Calculations on GaInSe2 (P-6m2) with HSEsol yield a calculated largest Eg near the Fermi energy of 1.108 eV and a calculated electronic gap between occupied and empty levels of 1.108 eV.

Calculations on a neutral vacancy on the germanium sublattice (site 2 of 2) in Ge3N8Si3 (C2) (supercell of 28 atoms) with WC yield a calculated largest Eg near the Fermi energy of 2.305 eV and a calculated electronic gap between occupied and empty levels of 0.000 eV.

With hybrid DFT (HSE06), we obtain for Al2InP3 (P3m1) a calculated largest Eg near the Fermi energy of 2.012 eV and a calculated electronic gap between occupied and empty levels of 2.012 eV.

With hybrid DFT (HSE06), we obtain for Sc2AlN3 (P2/m) a calculated largest Eg near the Fermi energy of 1.478 eV and a calculated electronic gap between occupied and empty levels of 1.478 eV.